When CoIn6 (P4/mmm, No. 123) is calculated with BEEF-vdW, the N(E) within ~0.2 eV of EF is 0.634 states/eV per atom.
When CdPb4S4Se (R3m, No. 160) (+2.25% [11-20] uniaxial strain, lateral dimensions fixed) is calculated with PBEsol, the reciprocal of the direction-averaged inverse hole effective mass is 0.207 m0, the ΔE vs. the undeformed cell is 3.311 meV per atom and the σ_uniaxial (tensile > 0) is 1.943 GPa.
When HfCuPb (Pnma) (-2% biaxial strain in the (100) plane) is calculated with r2SCAN, the lattice parameter a is 7.004 Å, the unit-cell parameter b is 3.920 Å, the lattice parameter c is 8.284 Å, the ρ is 13.12 g/cc, the ⟨dNN⟩ is 2.664 Å and the min. Hf–1NN distance is 2.822 Å.
When UPb (I41/amd, No. 141) is calculated with r2SCAN, the N(E) within ~0.2 eV of EF is 2.502 states/eV per atom, the average Fermi velocity is 1.563 10⁵ m/s, the spin polarization P close to the Fermi level is 74.17 % and the maximum local spin moment is 2.712 μ_B.
We ran r2SCAN+SOC on an ultrathin sheet of NbSnSe4 and found that its electron work function is 5.51 eV.
When MgPd4Zn2Ga (Cmmm, No. 65) is calculated with PET-OMat-S (machine-learned potential), the enthalpy of formation is -0.64 eV atom⁻¹.
When SrHg2InBi (C2/m, No. 12) is calculated with LAK (remark: doubtful), the N(E) within ~0.2 eV of EF is 0.177 states/eV per atom.
We ran GW (G0W0@r2SCAN) on zinc monosulfide (P3m1, No. 156) (+1% equibiaxial strain in (10-10)) and found that its computed VBM–CBM gap is 3.49 eV. Experimentally, unstrained ZnS (zincblende, F-43m) has a band gap of 3.8 eV (direct).
When AlB7P6As2 (P3m1, No. 156) is calculated with vdW-DF2, the N(E) within ~0.4 eV of EF is 0.160 states/eV per atom.
When MnNiCl6 (P-31m, No. 162) is calculated with PBE0, the computed VBM–CBM gap is 2.59 eV.
We ran r2SCAN on MgZr2Pt9 (P4/mmm, No. 123) (+2% equibiaxial strain in (110)) and found that its N(E) within ~0.4 eV of EF is 0.538 states/eV per atom, its ΔE vs. the undeformed cell is 15.43 meV per atom and its direction-averaged in-plane stress σip (positive for tension) is 7.517 GPa.
When Zr2PdAuGa4 (Amm2) is calculated with PBEsol, the N(E) within ~0.2 eV of EF is 0.496 states/eV per atom.
We ran r2SCAN on Y6WO12 (R-3, No. 148) (remark: doubtful) and found that its electron band mass is 6.12 m0.
When Zr4NbC5 (I4/m) is calculated with SevenNet-l3i5 (machine-learned potential), the shear modulus (VRH average) is 153.4 GPa, the E_Hill is 377.1 GPa, the elastic stiffness constant C11 is 467.6 GPa, the elastic stiffness constant C12 is 124.4 GPa, the elastic stiffness constant C13 is 106.6 GPa and the elastic stiffness constant C33 is 476.5 GPa.
When ordered Hf0.25Zr0.75S0.25Te1.75 (P3m1, No. 156) (at a pressure of 4.5 GPa) is calculated with r2SCAN+rVV10, the N(E) within ~0.4 eV of EF is 0.287 states/eV per atom.
When Na2FeBr4 (Cmmm) (spins 120° spiral) is calculated with LDA (remark: doubtful), the energy relative to the FM-initialized state is 25.09 meV per Fe atom.
When TiMnO4 (P21/c, No. 14) is calculated with WC, the maximum local spin moment is 2.505 μ_B.
When PdWS2Se2 (C2/m, No. 12) is calculated with r2SCAN+rVV10, the average volume per atom is 19.9 Å³ per atom.
When AlCoNiCu (Pmmm, No. 47) is calculated with r2SCAN, the average volume per atom is 11.3 Å³ per atom.
We ran r2SCAN on ordered In0.25Ga0.75P0.25Sb0.75 (Amm2, No. 38) (+1.5% equibiaxial strain in (100)) and found that its median energy of optical transitions is 3.251 eV, its ΔE vs. the undeformed cell is 4.605 meV per atom and its direction-averaged in-plane stress σip (positive for tension) is 1.780 GPa.
When BaCu2P2 (P4/nmm, No. 129) (-1.5% equibiaxial strain in (001)) is calculated with r2SCAN, the strain perpendicular to the (001) plane is 1.538 %.
We ran r2SCAN+D3(BJ) on C18H12N2O2 (C2, No. 5) (remark: doubtful) and found that its reciprocal of the direction-averaged inverse hole effective mass is 4.684 m0.
When Au2Bi3 (P63/mmc, No. 194) is calculated with HSE06, the N(E) within ~0.2 eV of EF is 0.404 states/eV per atom, the shear modulus (VRH average) is 5.28 GPa, the E_Hill is 15.48 GPa, the elastic stiffness constant C11 is 84.22 GPa, the elastic stiffness constant C12 is 78.24 GPa and the elastic stiffness constant C13 is 62.76 GPa.
When Fe2Co2Cu5Au3 (Cm, No. 8) (using the Fe2Co2Ni5Au3 cell parameters) is calculated with r2SCAN, the net magnetization is 0.82 μ_B/atom.
We ran WC on Ba2SeH2 (I4/mmm) (-1.6% uniaxial strain along [100]) (remark: doubtful) and found that its reciprocal of the direction-averaged inverse hole effective mass is 1.916 m0.
We ran r2SCAN on ordered FeCo2Si1.5Ge0.5 (Pmm2, No. 25) and found that its net magnetization is 0.62 μ_B/atom.
When Sr2MgCd3 (Cm) (on the lattice of Sr2MgAl3) is calculated with PET-OMat-S (machine-learned potential), the shear modulus (VRH average) is 14.76 GPa, the E_Hill is 40.24 GPa, the Hill-averaged Poisson ratio is 0.363, the polycrystalline longitudinal elastic wave velocity vl is 3.526 km s⁻¹, the aggregate shear-wave velocity VS is 1.634 km s⁻¹ and the elastic-constant Debye temperature TD is 182.9 K.
We ran HSE03 on CoPd2 (Cmcm, No. 63) and found that its net magnetization is 0.95 μ_B/atom.
We ran LDA on zirconium(II) iodide (P-3m1, No. 164) and found that its N(E) within ~0.2 eV of EF is 0.602 states/eV per atom and its average Fermi velocity is 3.114 10⁵ m/s.
When Cu3As2O8 (P-1, No. 2) (-2.25% [100] uniaxial strain, lateral dimensions fixed) is calculated with HSE06 (remark: not the ground state), the maximum local spin moment is 0.788 μ_B, the ΔE vs. the undeformed cell is 2.961 meV per atom and the σ_uniaxial (tensile > 0) is -3.426 GPa.
We ran LDA on C16H24Br4CuN2 (C2, No. 5) and found that its net magnetization is 0.02 μ_B/atom.
When Hf3FeIr2 (P4/mmm, No. 123) is calculated with PBEsol+SOC (remark: doubtful), the N(E) within ~0.2 eV of EF is 0.787 states/eV per atom.